At the HSE06 on r2SCAN geometries level, an O atom (bonded to 2 Ga; to 3 Ga without the defect; 3.54 Å from the defect) at interstitial H (charge +1; as a hydroxyl; nearest metals Ga at 2.3 Å, Ga at 2.4 Å, Ga at 2.5 Å, In at 3.1 Å and In at 3.2 Å) in amorphous indium-gallium oxide (1:5 In:Ga) (remark: such values missed their lab check; a learned potential made the glass) shows a ¹⁷O NMR quadrupolar coupling parameter C_Q of -5.33 MHz.
At the LAK on r2SCAN geometries level, an O atom (bonded to 2 In and 1 Ga; to 3 In and 1 Ga without the defect; 2.32 Å from the defect) at an O vacancy holding two H (charge 0; as two H on metals; the missing O was bonded to 1 In and 2 Ga; nearest metals Ga at 1.8 Å, In at 2.1 Å, Ga at 2.5 Å, Zn at 3.3 Å and Ga at 3.4 Å) in amorphous In-Ga-Zn oxide (In:Ga:Zn = 2:3:1) (remark: such values missed their lab check; a learned potential made the glass) shows a ¹⁷O NMR quadrupolar coupling parameter C_Q of -3.88 MHz.